DFT results

When the (100) surface of MnGaB (Cmmm) (8.4 Å film) is calculated with HISS, the near-Fermi-level density of states (DOS, window half-width ≈ 0.2 eV) is 0.326 states/eV per atom, the spin polarization near E_F is -16.97 % and the max. atomic spin moment m_s is 3.532 μB.